crystal, space group, case, method, remark, result
the gas-phase reaction BiEt3 + NH3 → BiEt2(NH2) + C2H6, -, -, PBE0-D3(BJ), not checked against measurements, 298 K reaction enthalpy -6.5 kJ/mol; reaction entropy at 298 K and 1 bar 15 J/(mol K)
"cleavage of bromine from surface-bound MoOBr3, with MoOBr2 and Br both staying adsorbed, on tetragonal MoSi2(112) terminated by silicon", -, -, rev-vdW-DF2, this method puts whole depositions too far uphill, ΔE_rxn (species adsorbed separately) -0.54 eV
bare W(110), -, "reaction [C4H7O]* + HfCp2Me2 → Me* + [C4H7O]Hf(C5H5)2Me* (HfCp2Me2 = bis(cyclopentadienyl)dimethylhafnium) at a full inhibitor layer of butanal (bound by butanal → C4H7O* + ½ H2; 4.0 per nm²), less one molecule per cell,, 1.48 nm² cell, gas at 10 Pa", transition-state theory on optB88-vdW//r2SCAN+rVV10, "not checked against measurements; the product can fall back, so it assumes a further step that takes 1 s; with estimated vibrations", "log10(r_net / s⁻¹) per site at 150 °C, competing reactions neglected -3.1; log10(r_net / s⁻¹) per site at 250 °C, competing reactions neglected -3.3; log10(r_net / s⁻¹) per site at 350 °C, competing reactions neglected -4.8"
amorphous phase of In-Ga-Zn-O with 2:1:1 cation stoichiometry, -, "Ga atom (bonded to 4 O; 2.31 Å from the defect) at an O vacancy (charge +2; the missing O was bonded to 1 In and 2 Ga; nearest metals Ga at 2.3 Å, In at 2.5 Å, Ga at 2.6 Å, In at 3.1 Å and In at 3.6 Å)", r2SCAN, such values missed their lab check; a learned potential made the glass, ⁷¹Ga NMR quadrupolar coupling parameter C_Q 22.5 MHz; EFG asymmetry parameter η 0.56
rock salt Al0.67Sc0.33N with P on 8.33% of the anion sites, -, "fully relaxed, single Al32Sc16P4N44 SQS", HSE06 on r2SCAN+rVV10 geometries, this method missed its lab check, computed band gap (counting any defect levels) 1.3 eV
Si(100)-(2×1) surface with every surface dimer terminated by one Cl per atom, -, "etch step H(g) → H (on its neighbour Si), with the surface's Si-Si parted (the first reaction of H• near the Si-Si back bond of (*Si)2(*SiCl)SiCl), surface unit cell of 1.18 nm²", r2SCAN+rVV10, -, d(Si–H) of the new bond in the product 1.51 angstrom
alpha-quartz silicon dioxide, P3221, "defect pair of a C-for-Si substitution and a C-for-O substitution, charge +1, C1 symmetry, local vibrational mode: the 3rd highest of 3", RPBE at r2SCAN's lattice, "its lab check passed, but had no case like this; may lie within the host's longitudinal optical band", harmonic vibrational wavenumber 1249 cm-1
amorphous phase of In-Ga-Zn-O with 1:2:1 cation stoichiometry, -, "O vacancy holding one H (charge 0; as H on metal; the missing O was bonded to 1 In and 2 Ga; nearest metals Ga at 1.9 Å, In at 2.6 Å, Ga at 2.7 Å, In at 3.0 Å and In at 3.6 Å)", r2SCAN, not checked against measurements; a learned potential made the glass; this form is never the stable one in HSE06, "rms EPR linewidth ΔB_rms (whole pattern, In, Ga and H hyperfine structure) 760.4 mT; RMS field spread σB of the whole In, Ga and H EPR hyperfine pattern about its center of gravity (largest single-nucleus contribution excluded) 12.0 mT; spin delocalization (participation ratio, fraction of the ~170-atom cell) 0.025"
isolated neutral C–Te diatomic system, -, lowest electronic state identified, scalar-relativistic r2SCAN, -, energy of the highest occupied orbital at an internuclear distance of 1 Å -2.91 eV; energy of the highest occupied orbital at an internuclear distance of 1.1 Å -3.75 eV; energy of the highest occupied orbital at an internuclear distance of 1.2 Å -4.42 eV; energy of the highest occupied orbital at an internuclear distance of 1.3 Å -4.95 eV; energy of the highest occupied orbital at an internuclear distance of 1.4 Å -5.39 eV; energy of the highest occupied orbital at an internuclear distance of 1.5 Å -5.77 eV
"hydroxylated MgO(111), with 13.1 bridging OH per nm²", -, "band of the bend of OH bonded to three Mg (the lower in wavenumber of 2 such; 2 modes per cell) at the reacting site after the step O-H* + HfCl4 → O-HfCl3* + HCl, 0.9 nm² supercell", rev-vdW-DF2, "such values missed their lab check in r2SCAN+rVV10; the product may have lower forms; less sure, as it couples to atoms that were held", intensity-weighted band centre (harmonic) 685 cm-1
thermal ALD of Mo on Mo(321) using Mo(CO)6 and CH3OH, -, "doses: 10 Pa for 2 s then 100 Pa for 10 s, with 5 s purges", a mean-field microkinetic model on rev-vdW-DF2 (worse than guessing on published processes), "this model missed its lab check; every site acts as a step edge in the model; the model has no sink for the precursor's carbon, so any that stays limits growth; saturation is unsure, as dense layers rebuild the surface; unlimited, CVD-like growth from an endless supply of gas, with solid C favoured", net Mo growth per cycle at 400 °C 30 atoms/nm²
the gas-phase dissociative ionization e⁻ + Te(vinyl) → Te + C2H3⁺ + 2 e⁻, -, -, r2SCAN-D4//ωB97X-D3(BJ), not checked against measurements, thermochemical onset at 0 K 11.33 eV
amorphous phase of In-Ga-Zn-O with 3:1:1 cation stoichiometry, -, "O atom (neighbours Ga at 1.81 Å (which has 4 O), In at 2.07 Å (5 O), In at 2.14 Å (6 O)), quenched structure 2, no defects, broadening of 1 eV, energy axis shifted so the ZnO peak matches experiment", r2SCAN with a full core hole, such values missed their lab check; a learned potential made the glass, "O K-edge onset energy (σ = 0.25 Mb) 532.16 eV; absorption-weighted mean photon energy ⟨E⟩ at the O K edge from 528 to 548 eV 538.58 eV; energy of the 1st of 3 peaks in the oxygen K-edge X-ray absorption spectrum 534.0 eV; position of the 2nd of 3 oxygen K-edge absorption peaks 536.3 eV; E_peak (O K-edge absorption, peak 3 of 3) 544.2 eV"
amorphous phase of In-Ga-Zn-O with 2:1:2 cation stoichiometry, -, "O atom (of a hydroxyl; neighbours In at 2.21 Å (which has 5 O), In at 2.25 Å (6 O); H at 0.968 Å; 0.97 Å from the defect) at interstitial H (charge -1; as a hydroxyl; nearest metals In at 2.6 Å, In at 2.6 Å, Zn at 2.7 Å, Zn at 2.8 Å and Zn at 3.0 Å)", r2SCAN, "such values missed their lab check; a learned potential made the glass; it may ionize in a larger cell; metals trap two of the electrons, and in HSE06 such forms are almost never as stable as charge +1; includes a lasting rearrangement of the glass", ¹⁷O NMR quadrupolar coupling parameter C_Q -6.74 MHz; EFG asymmetry parameter η 0.11
reaction Ir(acac)3* → Ir(acac)2* + acac* on Ir(111) precovered with 1.9 acac per nm², -, "1.61 nm² cell, acac: acetylacetonate", optB88-vdW//rev-vdW-DF2, "the same calculation in rev-vdW-DF2 missed its lab check on clean surfaces' barriers; the barrier may be too high, as the path starts above the reactants' lowest state; the clean surface was searched harder than the layer; DFT didn't follow the whole path; it binds differently on the clean surface; the clean surface's value is doubtful", "transition-state energy relative to that on the clean surface, both referenced to the gas phase 1.71 eV"
"gaseous bis(N,N'-diisopropylacetamidinato)magnesium (Mg(iPr-amd)2)", -, "N atom (bonded to 2 C and Mg; one of 4 alike), one molecule in free space", r2SCAN ΔSCF on r2SCAN+rVV10 geometries, "its lab check passed, but lacked some of these elements", binding energy Eb of the nitrogen 1s level with respect to the vacuum level on a scale anchored to one measured peak 402.61 eV; N 1s binding energy shift relative to N bonded to 3 H in gas-phase NH3 -2.91 eV; ΔBE_initial(N 1s) vs. N bonded to 3 H in NH3(g) -0.68 eV; core-hole screening part of the N 1s CLS relative to N coordinated to 3 H in an isolated NH3 molecule -2.23 eV